Computed values

Ti₄Ru₃Ir (Pmmm) by r2SCAN => average Bader volume of Ti 9.0 Å³, average Bader volume of Ru 19.4 Å³, average Bader volume of Ir 21.5 Å³
CaMgPtSn (Cmc2₁) by r2SCAN => elastic stiffness constant C44 35.2 GPa, elastic stiffness constant C55 57.7 GPa, elastic stiffness constant C66 33.3 GPa
gamma-Ag₂WO₄ by r2SCAN => average Bader volume of Ag 17.2 Å³, average Bader volume of W 11.6 Å³, average Bader volume of O 14.0 Å³
Sr4VMoO8 (C2/m) by r2SCAN+U => ΔE_f -2.89 eV per atom